First-principles data

| crystal | system | theory | result |
|---|---|---|---|
| gaseous Sn(SH)3 | name: tris(sulfanyl)tin | ωB97M-V//ωB97X-D3(BJ) | S 3p AO contribution to the excess-electron MO (optimized anion) 42 %; Sn 5p AO contribution to the excess-electron MO (optimized anion) 30 %; Sn 5s AO contribution to the excess-electron MO (optimized anion) 23 %; r.m.s. radius of the attached electron's orbital in the geometry-optimised anion 2.3 Å |
| gaseous SCl | name: sulfur monochloride | ωB97M-V//ωB97X-D3(BJ) | S 3p AO contribution to the excess-electron MO (optimized anion) 87 %; Cl 3p AO contribution to the excess-electron MO (optimized anion) 12 %; r.m.s. radius of the attached electron's orbital in the geometry-optimised anion 1.5 Å |
| gaseous SCl3 | name: sulfur trichloride | ωB97M-V//ωB97X-D3(BJ) | S 3p AO contribution to the excess-electron MO (optimized anion) 60 %; Cl 3p AO contribution to the excess-electron MO (optimized anion) 40 %; r.m.s. radius of the attached electron's orbital in the geometry-optimised anion 1.9 Å |
| gaseous SBr2 | name: sulfur dibromide | ωB97M-V//ωB97X-D3(BJ) | S 3p AO contribution to the excess-electron MO (optimized anion) 51 %; Br 4p AO contribution to the excess-electron MO (optimized anion) 44 %; r.m.s. radius of the attached electron's orbital in the geometry-optimised anion 2.1 Å |